Simulation summary

Crystal	Case	Functional	Remark	Transition level below conduction band (+1/-1) [eV]
F occupying the oxygen site in a-InGaZnO₄ cooled from the melt at 270 K/ps	at an O site originally bonded to Ga at 1.80 Å, In at 2.16 Å, In at 2.17 Å	r²SCAN	a learned potential made the glass; not checked against measurements; one site in one model; in a larger cell the conduction band may take its electrons	-0.41